Simulation summary

Crystal & Space group & System & observed & Method & Result \\
\hline
AsCuSiZr & P4/nmm, No. 129 & - & a = 3.674, c = 9.571 Å (AsCuSiZr type) & DFT-r2SCAN & length of lattice vector a 3.649 Å; lattice parameter c 9.728 Å; crystallographic density D$_{x}$ 6.611 g/cm3; nearest-neighbor distance averaged over all atoms 2.588 Å; average distance from Si to its 8 nearest neighbors 2.699 Å \\
Ba$_{2}$CuPd$_{4}$Sn$_{3}$ & P-4m2, No. 115 & - & - & DFT-r2SCAN & length of lattice vector a 4.660 Å; lattice parameter c 10.82 Å \\
O$_{4}$SnSr$_{2}$ & Cmce, No. 64 & $\mathrm{Cu_{Sn}}$, 1/4 substitution & - & DFT-HSE06 & length of lattice vector a 5.673 Å; lattice parameter b 12.41 Å; lattice parameter c 5.722 Å; average distance from the dopant site to its 6 nearest neighbors 1.946 Å; relative variation of the volume per atom -2.872 % \\
B2 MnNi & Pm-3m, No. 221 & $\mathrm{Bi_{Ni}}$, 1/16 substitution & - & DFT-r2SCAN & length of lattice vector a 2.961 Å; average distance from the dopant site to its 8 nearest neighbors 2.709 Å; relative variation of the volume per atom 4.310 % \\
ordered HfSe$_{1.5}$Te$_{0.5}$ & C2/m, No. 12 & - & - & r2SCAN+D3(BJ) & length of lattice vector a 26.54 Å; lattice parameter b 3.797 Å; lattice parameter c 6.582 Å \\
Zn2SiO4-V & Imma & S substituting for O (site 1 of 4), 1 in 16 & - & DFT-HSE06 & length of lattice vector a 5.723 Å; lattice parameter b 11.82 Å; lattice parameter c 8.634 Å; average distance from the dopant site to its 2 nearest neighbors 2.096 Å; relative variation of the volume per atom 5.014 % \\
CrB-type BMn & - & $\mathrm{Zr_{Mn}}$, 1/12 substitution & - & DFT-r2SCAN & length of lattice vector a 3.027 Å; lattice parameter b 7.834 Å; lattice parameter c 2.968 Å; average distance from the dopant site to its 7 nearest neighbors 2.353 Å; relative variation of the volume per atom 5.491 % \\
GeSeTe$_{3}$Zr & Cmc2$_{1}$, No. 36 & - & - & r2SCAN+D3(BJ) & length of lattice vector a 3.949 Å; lattice parameter b 16.88 Å; lattice parameter c 10.50 Å \\
AuCZr$_{2}$ & P6$_{3}$/mmc, No. 194 & $\mathrm{B_{C}}$, 1/8 substitution & - & DFT-r2SCAN & length of lattice vector a 3.366 Å; lattice parameter c 13.95 Å; average distance from the dopant site to its 6 nearest neighbors 2.370 Å; relative variation of the volume per atom 0.636 % \\
Nb$_{3}$Si$_{2}$ & P4/mbm, No. 127 & $\mathrm{Ir_{Nb}}$ (6-fold site), doped with 16.7% iridium & - & DFT-r2SCAN & length of lattice vector a 6.691 Å; lattice parameter c 3.484 Å; average distance from the dopant site to its 6 nearest neighbors 2.525 Å; relative variation of the volume per atom -1.907 % \\
PbSe$_{2}$ & I4/mcm, No. 140 & $\mathrm{C_{Se}}$, doped with 6.25% carbon & - & DFT-r2SCAN & length of lattice vector a 6.423 Å; lattice parameter c 7.760 Å; mean dopant–nearest-neighbour distance 1.847 Å; relative variation of the volume per atom -2.235 % \\
CaGa$_{2}$Pt$_{2}$Sc & P-3m1, No. 164 & - & - & DFT-r2SCAN & length of lattice vector a 4.380 Å; lattice parameter c 6.967 Å \\
BLaNPt & P4/nmm, No. 129 & $\mathrm{Zr_{La}}$, 1/8 substitution & - & DFT-r2SCAN & length of lattice vector a 3.808 Å; lattice parameter c 7.810 Å; average distance from the dopant site to its 5 nearest neighbors 2.436 Å; relative variation of the volume per atom -2.171 % \\
MgO$_{6}$V$_{2}$ & C2/m, No. 12 & $\mathrm{P_{O}}$ (5-fold site), 1/36 substitution & - & DFT-PBEsol & length of lattice vector a 9.888 Å; lattice parameter b 3.465 Å; lattice parameter c 7.025 Å; average distance from the dopant site to its 5 nearest neighbors 2.421 Å; relative variation of the volume per atom 0.656 % \\
RuSn$_{2}$ & I4/mcm, No. 140 & $\mathrm{Cd_{Ru}}$, 1/8 substitution & - & DFT-r2SCAN & length of lattice vector a 6.488 Å; lattice parameter c 5.745 Å; average distance from the dopant site to its 10 nearest neighbors 2.933 Å; relative variation of the volume per atom 2.918 % \\
Cr & Pm-3n, No. 223 & $\mathrm{Na_{Cr}}$ (12-fold site), 1/32 substitution & - & DFT-r2SCAN & length of lattice vector a 4.533 Å; average distance from the dopant site to its 12 nearest neighbors 2.623 Å; relative variation of the volume per atom 1.644 % \\
MgSSe$_{5}$Zn$_{5}$ & Pm, No. 6 & - & - & DFT-PBEsol & length of lattice vector a 6.913 Å; lattice parameter b 3.979 Å; lattice parameter c 9.763 Å \\
Cu$_{3}$KNa$_{2}$P$_{2}$ & R-3m, No. 166 & $\mathrm{Ag_{Cu}}$, 1/12 substitution & - & DFT-r2SCAN & length of lattice vector a 5.294 Å; average distance from the dopant site to its 2 nearest neighbors 2.430 Å; relative variation of the volume per atom 1.510 % \\
HgMgTe$_{6}$Zn$_{4}$ & P3m1, No. 156 & - & - & DFT-r2SCAN & length of lattice vector a 4.400 Å; lattice parameter c 21.86 Å \\
Ca2SnO4 & Pbam & V substituting for Sn, 1 in 4 & - & DFT-HSE06 & length of lattice vector a 5.714 Å; lattice parameter b 9.617 Å; lattice parameter c 3.241 Å; average distance from the dopant site to its 6 nearest neighbors 1.992 Å; relative variation of the volume per atom -2.249 % \\
Ba$_{3}$O$_{9}$ScTa$_{2}$ & P-3m1, No. 164 & $\mathrm{F_{O}}$ (next to 2 Ta), 1/18 substitution & - & DFT-r2SCAN & length of lattice vector a 5.830 Å; lattice parameter c 7.142 Å; average distance from the dopant site to its 2 nearest neighbors 2.237 Å; relative variation of the volume per atom 0.992 % \\
PdRh$_{3}$Y$_{4}$ & P4/mmm, No. 123 & - & - & DFT-r2SCAN & length of lattice vector a 4.845 Å; lattice parameter c 6.913 Å \\
Se$_{6}$TaTe$_{2}$W$_{3}$ & P3m1, No. 156 & $\mathrm{Sb_{Te}}$ (next to 3 Ta), 1/6 substitution & - & r2SCAN+D3(BJ) & length of lattice vector a 3.348 Å; lattice parameter c 26.97 Å; average distance from the dopant site to its 3 nearest neighbors 2.952 Å; relative variation of the volume per atom -1.147 % \\
P$_{10}$Si$_{7}$Sr & P1, No. 1 & $\mathrm{Se_{P}}$ (site 3 of 10), 1/20 substitution & - & DFT-r2SCAN & length of lattice vector a 6.178 Å; lattice parameter b 8.093 Å; lattice parameter c 8.214 Å; average distance from the dopant site to its 3 nearest neighbors 2.422 Å; relative variation of the volume per atom 0.279 % \\